crystal & theory & K$_{0}$ [GPa] & measured \\
\hline
filled skutterudite Fe$_{4}$LaSb$_{12}$ & optB86b-vdW & 92 & bulk modulus 89 GPa (skutterudite, 298 K, 99% dense) \\
cubic Laves phase Fe$_{2}$Zr & RPBE & 134 & bulk modulus 148.2 GPa \\